DFT results

1. freestanding Hf$_{0.5}$Zr$_{0.5}$O$_{2}$ membrane with (001) faces and 6 cation layers, derived from the polar oIII polymorph (Pca2_1), polar axis c, Hf and Zr in alternate planes, 1×2 cell, with 2 × (OH⁻ added on the positive face and H⁺ added on the negative face), doped with 1 Be for Hf and 1 O vacancy per 53 Å² cell, dopants in the outermost cation layer at the polarization's negative face: r2SCAN on r2SCAN+rVV10 geometries (remark: the same calculation in r2SCAN+rVV10 missed its lab check; includes a lasting rearrangement of the host; the doped film is only metastable with the dopants in the middle; includes a rearrangement of a face with the dopants in the middle) Be segregation energy relative to the film center, negative when favorable -1.833 eV per Be